{"compound": "TaCu2Al", "space_group": "P4/mmm", "system": "(110) surface, 10.1 Å film", "method": "r2SCAN", "average nearest-neighbor distance [Å]": 2.542, "film thickness measured between the outermost atomic centers [Å]": 8.424, "minimum atomic pair distance r_min [Å]": 2.467}
{"compound": "InPt2U2", "space_group": "P4_2/mnm", "system": "(100)-oriented surface, 7.4 Å thick film", "method": "PBEsol", "average nearest-neighbor distance [Å]": 2.641, "film thickness measured between the outermost atomic centers [Å]": 6.166, "minimum atomic pair distance r_min [Å]": 2.471}